DFT-r2SCAN predicts that As2B3BaN3Zn2 [No. 150] has a cell volume per atom of 16.8 Å³/atom.
HSE06+D3 gives Li4NaRb2SbTe2 [No. 139] a calculated energy band gap of 2.60 eV.
r2SCAN+D4 gives AsOSSbSe [No. 14] a formation enthalpy of -0.58 eV/atom.
r2SCAN+rVV10 predicts that ordered Ga0.5Al0.5GeSe [No. 160] has a formation enthalpy of -0.51 eV/atom.